Pd6CuTe (space group Fm-3m) was studied in r²SCAN, where its intermediate-to-maximum principal plasma frequency ratio equals 1, its solar-weighted absorptance of a planar surface equals 38 %, its T_vis (daylight, 10 nm thick film) equals 22 %, its plasmonic quality factor −ε_1/ε_2 at 633 nm equals 0.15, its reflectivity at 633 nm equals 57 % and its reflectance difference between polarizations at 633 nm equals 0 points. rhombohedral Sb10Te3 (space group R-3m) was studied in r²SCAN (remark: only rough, in a semimetal), where its intermediate-to-maximum principal plasma frequency ratio equals 1. orthorhombic PbHgS (space group Cmme) was studied in r2SCAN+rVV10, where its intermediate-to-maximum principal plasma frequency ratio equals 0.84, its solar-weighted absorptance of a planar surface equals 58 %, its T_vis (daylight, 200 nm thick film) equals 0.00 %, its plasmonic quality factor −ε_1/ε_2 at 555 nm equals 0.00, its reflectivity at 555 nm equals 41 % and its reflectance difference between polarizations at 555 nm equals 13 points. Within r²SCAN, tetragonal Fe4Pt5 (space group I4/mmm) is found to have an intermediate-to-maximum principal plasma frequency ratio of 0.93, a solar-weighted absorptance of a planar surface of 35 %, a T_vis (daylight, 10 nm thick film) of 15 %, a plasmonic quality factor −ε_1/ε_2 at 633 nm of 0.16, a reflectivity at 633 nm of 65 % and a reflectance difference between polarizations at 633 nm of 2 points. orthorhombic Ta3WTe2S6 (space group Imm2) was studied in r²SCAN, where its intermediate-to-maximum principal plasma frequency ratio equals 0.85, its solar-weighted absorptance of a planar surface equals 67 %, its plasmonic quality factor −ε_1/ε_2 at 1550 nm equals 0.00, its reflectivity at 1550 nm equals 48 % and its reflectance difference between polarizations at 1550 nm equals 18 points. cubic aluminium (space group Fm-3m) was studied in r²SCAN, where its intermediate-to-maximum principal plasma frequency ratio equals 1, its solar-weighted absorptance of a planar surface equals 11 %, its T_vis (daylight, 200 nm thick film) equals 0.00 %, its plasmonic quality factor −ε_1/ε_2 at 555 nm equals 2.17, its reflectivity at 555 nm equals 89 % and its reflectance difference between polarizations at 555 nm equals 0 points. trigonal HfTeS (space group P3m1) was studied in r2SCAN+rVV10 (remark: only rough, in a semimetal), where its intermediate-to-maximum principal plasma frequency ratio equals 1. Within r²SCAN, orthorhombic Zr6MnZn5 (space group Immm) is found to have an intermediate-to-maximum principal plasma frequency ratio of 1, a solar-weighted absorptance of a planar surface of 44 %, a T_vis (daylight, 200 nm thick film) of 0.00 %, a plasmonic quality factor −ε_1/ε_2 at 555 nm of 0.00, a reflectivity at 555 nm of 55 % and a reflectance difference between polarizations at 555 nm of 0 points. BaPd2Sn (space group Pnma) was studied in r²SCAN, where its intermediate-to-maximum principal plasma frequency ratio equals 0.89, its solar-weighted absorptance of a planar surface equals 50 %, its T_vis (daylight, 200 nm thick film) equals 0.00 %, its plasmonic quality factor −ε_1/ε_2 at 555 nm equals 0.03, its reflectivity at 555 nm equals 51 % and its reflectance difference between polarizations at 555 nm equals 9 points. Within r2SCAN+rVV10, orthorhombic Ca2TlPb5 (space group Pbam) is found to have an intermediate-to-maximum principal plasma frequency ratio of 1, a solar-weighted absorptance of a planar surface of 19 %, a T_vis (daylight, 10 nm thick film) of 22 %, a plasmonic quality factor −ε_1/ε_2 at 1550 nm of 0.20, a reflectivity at 1550 nm of 79 % and a reflectance difference between polarizations at 1550 nm of 3 points. PtInGe (space group F-43m) was studied in r²SCAN, where its intermediate-to-maximum principal plasma frequency ratio equals 1, its solar-weighted absorptance of a planar surface equals 38 %, its T_vis (daylight, 200 nm thick film) equals 0.00 %, its plasmonic quality factor −ε_1/ε_2 at 555 nm equals 0.01, its reflectivity at 555 nm equals 50 % and its reflectance difference between polarizations at 555 nm equals 0 points. Within r²SCAN, cubic Zr3TlS (space group Pm-3m) is found to have an intermediate-to-maximum principal plasma frequency ratio of 1, a solar-weighted absorptance of a planar surface of 45 %, a T_vis (daylight, 10 nm thick film) of 18 %, a plasmonic quality factor −ε_1/ε_2 at 633 nm of 0.00, a reflectivity at 633 nm of 53 % and a reflectance difference between polarizations at 633 nm of 0 points. Within r²SCAN, Na2MgTl (space group F-43m) is found to have an intermediate-to-maximum principal plasma frequency ratio of 1, a solar-weighted absorptance of a planar surface of 36 %, a T_vis (daylight, 200 nm thick film) of 0.00 %, a plasmonic quality factor −ε_1/ε_2 at 555 nm of 0.99, a reflectivity at 555 nm of 72 % and a reflectance difference between polarizations at 555 nm of 0 points. monoclinic Hf3ZrN (space group Cm) was studied in r2SCAN+rVV10, where its intermediate-to-maximum principal plasma frequency ratio equals 0.62, its solar-weighted absorptance of a planar surface equals 45 %, its T_vis (daylight, 10 nm thick film) equals 22 %, its plasmonic quality factor −ε_1/ε_2 at 1550 nm equals 0.00, its reflectivity at 1550 nm equals 60 % and its reflectance difference between polarizations at 1550 nm equals 13 points. Within r²SCAN, orthorhombic Mn3As (space group Cmcm) is found to have an intermediate-to-maximum principal plasma frequency ratio of 0.97, a solar-weighted absorptance of a planar surface of 51 %, a T_vis (daylight, 200 nm thick film) of 0.00 %, a plasmonic quality factor −ε_1/ε_2 at 555 nm of 0.00, a reflectivity at 555 nm of 46 % and a reflectance difference between polarizations at 555 nm of 1 points. tetragonal MnGaAl (space group P4/nmm) was studied in r²SCAN, where its intermediate-to-maximum principal plasma frequency ratio equals 1, its solar-weighted absorptance of a planar surface equals 45 %, its T_vis (daylight, 10 nm thick film) equals 22.3 %, its plasmonic quality factor −ε_1/ε_2 at 555 nm equals 0.00, its reflectivity at 555 nm equals 50 % and its reflectance difference between polarizations at 555 nm equals 1 points. cubic LuPd3 (space group Pm-3m) was studied in r²SCAN, where its intermediate-to-maximum principal plasma frequency ratio equals 1, its solar-weighted absorptance of a planar surface equals 51 %, its T_vis (daylight, 10 nm thick film) equals 24 %, its plasmonic quality factor −ε_1/ε_2 at 633 nm equals 0.00, its reflectivity at 633 nm equals 40 % and its reflectance difference between polarizations at 633 nm equals 0 points. tetragonal ScMg2Sn (space group P4/mmm) was studied in r2SCAN+rVV10, where its intermediate-to-maximum principal plasma frequency ratio equals 1, its solar-weighted absorptance of a planar surface equals 45 %, its T_vis (daylight, 200 nm thick film) equals 0.00 %, its plasmonic quality factor −ε_1/ε_2 at 555 nm equals 0.00, its reflectivity at 555 nm equals 52 % and its reflectance difference between polarizations at 555 nm equals 4 points. Within r²SCAN, hexagonal PrIr3Al2 (space group P6/mmm) is found to have an intermediate-to-maximum principal plasma frequency ratio of 0.46, a solar-weighted absorptance of a planar surface of 36 %, a T_vis (daylight, 10 nm thick film) of 25 %, a plasmonic quality factor −ε_1/ε_2 at 633 nm of 0.23, a reflectivity at 633 nm of 58 % and a reflectance difference between polarizations at 633 nm of 31 points. Within r2SCAN+D4, trigonal As2Te (space group P-3m1) (remark: only rough, in a semimetal) is found to have an intermediate-to-maximum principal plasma frequency ratio of 1. In3Te (space group R-3m) was studied in r2SCAN+rVV10, where its intermediate-to-maximum principal plasma frequency ratio equals 0.96, its solar-weighted absorptance of a planar surface equals 29 %, its T_vis (daylight, 10 nm thick film) equals 16 %, its plasmonic quality factor −ε_1/ε_2 at 633 nm equals 0.56, its reflectivity at 633 nm equals 70 % and its reflectance difference between polarizations at 633 nm equals 4 points. Li2Pd3B (space group P4332) was studied in r²SCAN, where its intermediate-to-maximum principal plasma frequency ratio equals 1, its solar-weighted absorptance of a planar surface equals 39 %, its T_vis (daylight, 10 nm thick film) equals 27 %, its plasmonic quality factor −ε_1/ε_2 at 633 nm equals 0.116, its reflectivity at 633 nm equals 53 % and its reflectance difference between polarizations at 633 nm equals 0 points. Within r2SCAN+rVV10, tetragonal Sc2RhIn (space group P4/mmm) is found to have an intermediate-to-maximum principal plasma frequency ratio of 0.95, a solar-weighted absorptance of a planar surface of 46 %, a T_vis (daylight, 10 nm thick film) of 29 %, a plasmonic quality factor −ε_1/ε_2 at 633 nm of 0.00, a reflectivity at 633 nm of 50 % and a reflectance difference between polarizations at 633 nm of 1 points. tetragonal Hf4TaN4 (space group I4/m) was studied in r2SCAN+rVV10, where its intermediate-to-maximum principal plasma frequency ratio equals 1, its solar-weighted absorptance of a planar surface equals 40 %, its T_vis (daylight, 10 nm thick film) equals 24 %, its plasmonic quality factor −ε_1/ε_2 at 633 nm equals 0.13, its reflectivity at 633 nm equals 60 % and its reflectance difference between polarizations at 633 nm equals 21 points. Within r²SCAN, monoclinic Ni3Cu13 (space group C2/m) is found to have an intermediate-to-maximum principal plasma frequency ratio of 0.95, a solar-weighted absorptance of a planar surface of 28 %, a T_vis (daylight, 200 nm thick film) of 0.00 %, a plasmonic quality factor −ε_1/ε_2 at 555 nm of 0.79, a reflectivity at 555 nm of 67 % and a reflectance difference between polarizations at 555 nm of 1 points. Within r²SCAN, orthorhombic CaRhBi2 (space group Cmcm) is found to have an intermediate-to-maximum principal plasma frequency ratio of 0.96, a solar-weighted absorptance of a planar surface of 45 %, a T_vis (daylight, 10 nm thick film) of 35 %, a plasmonic quality factor −ε_1/ε_2 at 633 nm of 0.20, a reflectivity at 633 nm of 52 % and a reflectance difference between polarizations at 633 nm of 36 points. Within r²SCAN, hexagonal Ta5Ge3B (space group P6_3/mcm) is found to have an intermediate-to-maximum principal plasma frequency ratio of 0.79, a solar-weighted absorptance of a planar surface of 41 %, a T_vis (daylight, 10 nm thick film) of 22 %, a plasmonic quality factor −ε_1/ε_2 at 633 nm of 0.00, a reflectivity at 633 nm of 55 % and a reflectance difference between polarizations at 633 nm of 9 points. orthorhombic NbNiP2 (space group Pnma) was studied in r²SCAN, where its intermediate-to-maximum principal plasma frequency ratio equals 0.92, its solar-weighted absorptance of a planar surface equals 47 %, its T_vis (daylight, 200 nm thick film) equals 0.00 %, its plasmonic quality factor −ε_1/ε_2 at 555 nm equals 0.00, its reflectivity at 555 nm equals 48 % and its reflectance difference between polarizations at 555 nm equals 5 points. Within r²SCAN, tetragonal Mn2Ni5Ge (space group P4/mmm) is found to have an intermediate-to-maximum principal plasma frequency ratio of 0.87, a solar-weighted absorptance of a planar surface of 38 %, a T_vis (daylight, 10 nm thick film) of 23 %, a plasmonic quality factor −ε_1/ε_2 at 633 nm of 0.09, a reflectivity at 633 nm of 57 % and a reflectance difference between polarizations at 633 nm of 3 points. TbCu6Al6 (space group Immm) was studied in r²SCAN, where its intermediate-to-maximum principal plasma frequency ratio equals 0.79, its solar-weighted absorptance of a planar surface equals 37 %, its T_vis (daylight, 10 nm thick film) equals 21 %, its plasmonic quality factor −ε_1/ε_2 at 633 nm equals 0.01, its reflectivity at 633 nm equals 56 % and its reflectance difference between polarizations at 633 nm equals 9 points. orthorhombic Ti3SnO (space group Cmcm) was studied in r²SCAN, where its intermediate-to-maximum principal plasma frequency ratio equals 0.85, its solar-weighted absorptance of a planar surface equals 43 %, its T_vis (daylight, 10 nm thick film) equals 26 %, its plasmonic quality factor −ε_1/ε_2 at 633 nm equals 0.04, its reflectivity at 633 nm equals 54 % and its reflectance difference between polarizations at 633 nm equals 7 points. 1T-platinum(IV) selenide (wavelength: 633, thickness: 10) was studied in r²SCAN (remark: only rough, in a semimetal), where its intermediate-to-maximum principal plasma frequency ratio equals 0.81.